First-principles data

low-cristobalite SiO2(101) (single-silanol coverage: 4.9 nm⁻²), band of the Hf-O stretch of OH bonded to Hf (the lower in wavenumber of 2 such; one mode per cell) at the reacting site after the step Hf-O-H* + SiCl4 → Hf-O-SiCl3* + HCl (earlier: HfCl4 binds at O-H and loses Cl as HCl, then H2O replaces the grafted group's Cl with OH, releasing HCl (three times)), 1.6 nm² supercell by PBEsol (remark: not checked against measurements; a dipole slope is far from the other methods'; the product may have lower forms) → IR band intensity per simulation cell (electric field along the surface normal) 12 km/mol
otherwise H-covered Si(001)-2×1, band of the bend of GeH bonded to Ge and two Si (2 modes per cell) at the reacting site after the step SiH3CH3(g) → SiH2CH3* + H* (at the two atoms of one dimer (bare Ge and bare Ge)), 2.4 nm² cell by PBEsol (remark: not checked against measurements; the product may have lower forms) → IR band intensity per simulation cell (electric field along the surface normal) 0.5 km/mol
bare β-Si3N4(0001), band of the rock of CH3 bonded to N (the 2nd highest in wavenumber of 3 such; 6 modes per cell) at the reacting site after the step Hf(NEtMe)4 → Hf(NEtMe)3* + NEtMe*, 1.5 nm² cell by r2SCAN+rVV10 (remark: not checked against measurements; the product may have lower forms) → IR band intensity per simulation cell (electric field along the surface normal) 4.2 km/mol